Calculated properties

GGA-PBEsol predicts that EuZnAlP$_{2}$ (space group P2$_{1}$/m) has a highest spin moment of any atom of 6.714 Bohr magnetons.
GGA-PBEsol predicts that MnTe (space group I-4m2) (at 3 GPa) has a highest spin moment of any atom of 3.915 Bohr magnetons. Experiment gives MnTe (NiAs type, P63/mmc) at ambient pressure an ordered moment of 5 μB (for Mn).
r²SCAN predicts that Ag$_{2}$Co$_{2}$O$_{3}$ (space group P2$_{1}$/c) has a highest spin moment of any atom of 2.560 Bohr magnetons.
PBE+U predicts that EuAgSi2 (space group I41/amd) has a highest spin moment of any atom of 6.700 Bohr magnetons.
HSE gives a sheet of CoPd5I2 a highest spin moment of any atom of 2.611 Bohr magnetons.
PBE+U gives Gd3Cu8In (space group P63/mmc) a highest spin moment of any atom of 7.030 Bohr magnetons.
r²SCAN gives BiNi$_{7}$O$_{12}$ (space group Cm) a highest spin moment of any atom of 1.100 Bohr magnetons.
PBE+U gives Cs$_{3}$NiF$_{5}$ (space group P4/mbm) a highest spin moment of any atom of 1.780 Bohr magnetons.